Within HSE06 hybrid DFT, monoclinic CrMo2S4 (space group No. 15) is found to have a calculated bandgap energy of 0.26 eV.